Calculated properties

According to DFT-r2SCAN, Ag$_2$Au$_5$(3 1 $\bar{2}$) [C2/c] has a surface energy of 0.91 J/m2. At the DFT-r2SCAN level, Ir$_3$Al$_4$ [R$\bar{3}$m] shows a bulk modulus of 201 GPa. According to r2SCAN+rVV10, the (010) surface of Pb4Sn11MoTe16 [I4/mmm] has a surface energy of 0.42 J/m2. According to DFT-r2SCAN, AuBi$_2$(2 1 0) [Pa$\bar{3}$] has a surface energy of 0.49 J/m2. At the DFT-r2SCAN level, Gd$_2$MoO$_6$ [C2/c] shows a bulk modulus of 119 GPa. At the DFT-r2SCAN level, Zn$_2$SnO$_4$ [R$\bar{3}$] shows a density of 5.75 g/cm³, an energy above competing phases of 125 meV/atom and a cohesive energy of 4.12 eV/atom. Measurements on Zn2SnO4 (spinel, Fd-3m) find a density of 6.393 g/cm³ (X-ray density). At the DFT-r2SCAN level, V$_4$Cr$_5$ [I4/mmm] shows a shear modulus of 65 GPa and a Young's modulus of 167 GPa. According to r2SCAN+rVV10, half-Heusler TiNiSn has a shear modulus of 78 GPa and a Young's modulus of 198 GPa. As measured, TiNiSn (F-43m) has a shear modulus of 67.5 GPa (half-Heusler, isotropic polycrystal, printed as c44, RUS) and a Young's modulus of 171.6 GPa (half-Heusler, polycrystal, RUS). According to DFT-r2SCAN, HfTi$_2$N$_2$ [R$\bar{3}$m] has a density of 8.28 g/cm³, an energy above competing phases of 63 meV/atom, a cohesive energy of 6.67 eV/atom and a states at Fermi level of 0.32 per eV per atom. According to DFT-r2SCAN, Ni5Be3 [Cmmm] has a density of 7.20 g/cm³, an energy above competing phases of 64 meV/atom, a cohesive energy of 4.61 eV/atom and a states at Fermi level of 0.45 per eV per atom. According to DFT-r2SCAN, Sr$_3$Ag$_2$ [P4/mbm] has a density of 4.58 g/cm³, an energy above competing phases of 9 meV/atom, a cohesive energy of 2.45 eV/atom and a states at Fermi level of 0.78 per eV per atom. According to DFT-r2SCAN, clinopyroxene CoGeO$_3$ has a shear modulus of 57 GPa and a Young's modulus of 150 GPa. At the DFT-r2SCAN level, AlZr6N4 [Cmcm] shows a formation energy of -1.51 eV/atom. At the DFT-r2SCAN level, Hf$_2$Sn [I4/mcm] shows a computed band gap of 0.00 eV. At the DFT-r2SCAN level, Mg$_2$MnGa$_3$(1 1 2) [Cmcm] (remark: on (112), N next to Mg and Mn, H to Ga and Mn) shows an energy of NH3's fragments side by side in r2SCAN of -0.75 eV. According to DFT-r2SCAN, MgZrRu$_2$H$_6$ [Fm$\bar{3}$m] has a volume of 8.6 Å³/atom. At the DFT-r2SCAN level, Nd$_2$IrCu [P2$_1$/m] (remark: 4f levels left out) shows a computed band gap of 0.00 eV. According to r2SCAN+rVV10, Sc$_2$NiAs(1 1 1) [Amm2] (spin polarisation off) has a surface energy of 1.40 J/m2. At the DFT-r2SCAN level, ZrNiAl-type LaPtSn shows a formation energy of -1.16 eV/atom. At the DFT-r2SCAN level, Co$_7$Ge(0 1 0) [Pmm2] shows a surface energy of 1.94 J/m2. At the r2SCAN+rVV10 level, BaLaCuTe$_3$ [Pnma] shows a density of 6.03 g/cm³, an energy above competing phases of -2 meV/atom and a cohesive energy of 4.54 eV/atom. At the DFT-HSE06 level, LuBiO4 [P4/nbm] shows a computed least direct gap of 2.36 eV, a computed band gap with spin-orbit coupling of 2.37 eV, a density of 9.84 g/cm³ and an energy above competing phases of 24 meV/atom. According to DFT-r2SCAN, interstitial Cu in PbZrO3 [Pbam] has a volume that one added Cu atom takes up of 13.0 Å³ and a change of the cell's net moment with one Cu atom added of 0.00 μB. According to r2SCAN+rVV10, Ta$_3$Te$_4$(10$\bar{1}$0) [P6$_3$/m] has a surface energy of 0.65 J/m2.